First-principles data

Q: What does r2SCAN+rVV10 give for Pbcn Rh2O3(100) deposited on R-3c LaAlO3(01-12)?
A: The minimum atom–atom distance between film and substrate is 1.99 angstrom.

Q: What does r2SCAN+rVV10 give for Fd-3m C(110) deposited on P21/c SrBiO3(010), lattice match 2?
A: The minimum atom–atom distance between film and substrate is 1.30 angstrom.

Task: estimate the r2SCAN+rVV10 result for P63/mmc Zn(0001) deposited on P-3m1 BaMg2Bi2(0001).
Answer: minimum atom–atom distance between film and substrate 2.74 angstrom and interface dipole Δ 0.569 eV

Task: estimate the r2SCAN+rVV10 result for Fm-3m Al(111) deposited on C2/c Bi2Ti4O11(201).
Answer: minimum atom–atom distance between film and substrate 1.79 angstrom and interface dipole Δ -0.610 eV

Task: estimate the r2SCAN+rVV10 result for Fm-3m Ag(111) deposited on P-3m1 Ba5Nb4O15(0001).
Answer: minimum atom–atom distance between film and substrate 2.85 angstrom and interface dipole Δ 2.10 eV

Task: estimate the r2SCAN+rVV10 result for Fm-3m TiC(100) deposited on Pn-3m SiC2N4(100).
Answer: minimum atom–atom distance between film and substrate 1.87 angstrom and interface dipole Δ -2.28 eV

Q: What does r2SCAN+rVV10 give for C2/m NbAs2(20-1) deposited on Fm-3m BaO(100)?
A: The minimum atom–atom distance between film and substrate is 3.27 angstrom and the interface dipole Δ is 1.72 eV.

Task: estimate the r2SCAN+rVV10 result for Fm-3m Pt(110) deposited on Pm-3m Rb3AuO(110).
Answer: minimum atom–atom distance between film and substrate 1.91 angstrom and interface dipole Δ 4.24 eV